RPBE//r2SCAN+rVV10 run on amorphous SiO2 with 4.1 × 10¹⁴ Si-CH3 groups/cm², etch step (*O)2Si(CH3)2 + HF(g) + H2O(g) → (*O)SiF(CH3)2 + *OH + H2O(g) (HF breaking the Si-O back bond, with H2O as the proton's relay), at the Si that starts bonded to O at 1.64, O at 1.65, C at 1.84 and C at 1.85 Å, whose 1.65 Å bond breaks, 1.45 nm² cell (remark: not checked against measurements; one patch of a glass that a learned potential made; one site of one small amorphous model) finished: energy of reaction for the most favourable site examined, with reactants and products at infinite separation = -1.58 eV
RPBE run on CaSi (space group Cmcm), hop of a host Si atom into an adjacent Si vacancy, 2.44 Å jump with fractional vector 0, -0.14, -0.5 (remark: not checked against measurements) finished: migration barrier = 0.59 eV
harmonic transition-state theory on RPBE//rev-vdW-DF2 run on MoO2Br* → MoO2* + Br* on the Si-terminated Mo3Si(110) surface finished: log10(k1/s⁻¹), forward step, T = 200 °C = 6.7, log10(k1/s⁻¹), forward step, T = 300 °C = 7.8, log10(k1/s⁻¹), forward step, T = 400 °C = 8.6, log10 of the reverse rate constant in s⁻¹ at 300 °C, per site at unit coverages = 4.9
r2SCAN run on α-ThSi2-type LaSi2 (space group I41/amd) (remark: not checked against measurements) finished: dimensionless electron–phonon coupling λel-ph = 0.542, transport electron-phonon coupling constant λtr along a = 0.539, λtr along the c axis = 0.510, Allen-Dynes logarithmic average phonon frequency = 20.0 meV
rev-vdW-DF2 run on bare Cu(111), ordered monolayer of the alcohol C18H38O (R-OH → RO* + ½ H2, R = octadecyl), 4.55 molecules per nm², 1 per cell (remark: this kind of calculation missed its lab check; such tilts were far too large) finished: chain tilt angle from the surface normal = 38 degrees
a collision-limit estimate on CCSD(T)//PBE0-D3(BJ) with Lindemann falloff run on gas-phase reaction MoO2Br → MoOBr + O (remark: not checked against measurements) finished: log10 of the upper limit to the rate constant in s⁻¹ at 300 °C in 100 Pa of N2 = -40.8
r2SCAN-D4/SMD//B3LYP-D4 run on aqueous cleavage of the Si-C bond of Si(OH)3-CH2OH (a cluster model of a low-k film, as made or after a plasma) by F⁻, 3 further explicit waters, etchant at 1 mol/L, associative path (remark: this method missed its lab check) finished: Gibbs energy of activation at 25 °C taken as the largest increase from the reactants or any preceding minimum = 129.1 kJ mol⁻¹, per-bond log10 TST rate (rate in s⁻¹) for 1 M etchant at T = 25 °C = -9.8
r2SCAN run on V_O in low-density a-InGaZnO4 (4.75 g/cm³), 168-atom sample no. 2 (remark: a learned potential made the glass; not checked against measurements) finished: average site energy over all O sites, referenced to the lowest-energy configuration found, q = +2, local relaxation only = 1.91 eV, standard deviation of the site-resolved energy over all O sites for q = +2, each only locally relaxed = 0.74 eV